First-principles data

1. Si₃H₈ on the Mo/Si-terminated (110) surface of tetragonal MoSi₂: RPBE//rev-vdW-DF2 (remark: the same calculation in rev-vdW-DF2 missed its lab check; an adsorbate has partly split) adsorption energy (negative if bound) -1.81 eV, formation energy (against SiH4(g) and H2(g)) -1.60 eV
2. initially clean bixbyite Y₂O₃(111) after adsorption of 4.6 HCl/nm², 1.94 nm² cell: r2SCAN+rVV10 (remark: a rebuilt layer, which a real surface needn't reach; from a provisional projection) mean ICOHP of the intact back bonds to Y before the modification (surface O bonded to 1 H of the added atoms) -4.39 eV, mean ICOHP of the intact back bonds to Y after the modification (surface O bonded to 1 H of the added atoms) -2.75 eV
3. Si(100)-(2×1), with one H on each dimer atom, etch step (*Si)2(*SiH)SiH + HF(g) + H2O(g) → (*Si)(*SiH)SiHF + *SiH + H2O(g) (HF breaking the Si-Si back bond, with H2O as the proton's relay), 1.18 nm² cell: rev-vdW-DF2//r2SCAN+rVV10 (remark: not checked against measurements) co-adsorption energy of both molecules before reaction (negative if bound) -0.67 eV, reaction energy (from the separated reactants to the separated products) -0.43 eV, reaction energy (from the separated reactants to the adsorbed products, before desorption) -0.73 eV, desorption energy of the gaseous product 0.30 eV
4. amorphous InGaZnO4 with 6.9 OH per nm², surface Zn atom (bonded to 3 O, and to Cl of the adsorbate; 0.8 Å below the adsorbate-free surface's top heavy atom) beside intact adsorbed Si2Cl6, coverage 0.86 per nm²: PBEsol ΔSCF on r2SCAN+rVV10 geometries (remark: its lab check passed, but had no case like this; one small patch, and a learned potential made the glass; the surface is metastable, as it has a lower form; its calibration, in a metal, may not carry over; at best metastable, as a reacted form is lower; a bond of the surface opens) core-level Zn 2p3/2 binding energy (from the vacuum level of the adsorbate-free surface, calibrated to one measured line) 1026.60 eV